Task: estimate the PET-OMAD-S+D3(BJ) (machine-learned potential) result for hexagonal Al2 S1 Se1 [P6_3mc, No. 186].
Answer: second-order elastic constant C44 12.77 GPa and Poisson's ratio (Hill) 0.255